Calculated properties

crystal  system  theory  remark  N$_s$↑ − N$_s$↓ in the atom's PAW sphere [electrons]  p component of the local spin magnetization in the PAW sphere [electrons]  l = 2 spin population in the atom's PAW augmentation sphere [electrons]
InGaZnO$_4$ (amorphous, quench rate = 3 K/ps)  In atom (neighbours O at 2.10, 2.12, 2.17, 2.21 and 2.41 Å; nearest metal In at 3.18 Å; 2.02 Å from the defect) at an O vacancy (charge +1; the missing O was bonded to 2 In and 1 Zn; nearest metals Zn at 1.9 Å, In at 2.0 Å, In at 2.0 Å, Ga at 3.3 Å and Zn at 3.6 Å)  DFT-r2SCAN  a learned potential made the glass; this form is never the stable one in HSE06  0.043  0.027  0.007